crystal  space group  case  method  result
ScInSi2O7  C2, #5  ε_[010] = +2%, uniaxial  PBE  cell volume per atom 12.2 Å³/atom
dirubidium trisulfide  Cmc21, #36  -  PBE  theoretical bandgap energy 1.34 eV
MnFeCoNi  Pmm2, #25  -  RPBE  theoretical bandgap energy 0.00 eV
PtSn2  Fm-3m, #225  in the PtAl2 lattice  r2SCAN  theoretical bandgap energy 0.00 eV